DFT results

At the hybrid DFT (HSE06) level, a Ti atom occupying an Al lattice site next to a Li atom occupying an Al lattice site in aluminum nitride AlN (charge +1, spin 1, about C1 symmetry, nucleus: N with 3 Al at 1.89 to 1.90 Å and 1 Li at 2.28 Å, 3.45 Å from the atom with the most spin) (remark: the ground state is unsure) shows a smallest-magnitude principal value of the ¹⁴N hyperfine tensor of -6.65 MHz, a ¹⁴N HFC principal value Aii (second largest in magnitude) of -7.04 MHz, a ¹⁴N HFC tensor principal value of greatest magnitude of 44.4 MHz and a core contribution to A_iso(¹⁴N) of -17.0 MHz. At the hybrid DFT (HSE06) level, a Li atom occupying a Ga lattice site next to a Fe atom occupying a Ga lattice site in gallium nitride GaN (charge -2, spin 5/2, about Cs symmetry, nucleus: N with 1 Fe at 1.88 Å, 2 Ga at 1.88 Å and 1 Li at 2.08 Å, 1.88 Å from the atom with the most spin) shows a smallest-magnitude principal value of the ¹⁴N hyperfine tensor of 3.72 MHz, a ¹⁴N HFC principal value Aii (second largest in magnitude) of 5.41 MHz, a ¹⁴N HFC tensor principal value of greatest magnitude of 7.23 MHz and a core contribution to A_iso(¹⁴N) of -2.50 MHz.